Simulation summary

We ran GLLB-SC on AlCdSbTe (R3m) and found that its computed offset of the lowest direct bandgap above the fundamental bandgap with the GLLB-SC functional is 0.00 eV.